Computed values

Task: estimate the r2SCAN molecular dynamics result for one impact of a neutral 50 eV Ar atom on α-quartz SiO2(0001) with 9.7 geminal silanols per nm², after 9.7 exchanges per nm² of OH for F (incident along the normal, on a line that passes 1.19 Å from F 1.3 Å above the top and 1.39 Å from Si at the top, slab at 0 K, depths below the host's highest atom, negative above it) (remark: one trajectory, not a mean).
Answer: E$_{kin}$,proj(t = 378.8 fs) 2.37 eV

Q: What does r2SCAN molecular dynamics give for one impact of a neutral 50 eV Ar atom on adsorbate-free monoclinic HfO$_2$(-111) (at 30° polar incidence onto a 0 K slab, trajectory passing 0.55 Å from Hf 1.2 Å below the top and 1.68 Å from O 0.6 Å below the top, depths measured from the host's highest atom, positive downward, negative above) (remark: one trajectory, not a mean)?
A: The E$_{kin}$,proj(t = 0.8 fs) is 50.03 eV, the E$_{kin}$,proj(t = 5 fs) is 50.04 eV, the E$_{kin}$,proj(t = 9.2 fs) is 49.94 eV, the E$_{kin}$,proj(t = 13.4 fs) is 49.04 eV, the E$_{kin}$,proj(t = 17.7 fs) is 41.44 eV and the E$_{kin}$,proj(t = 22.9 fs) is 7.63 eV.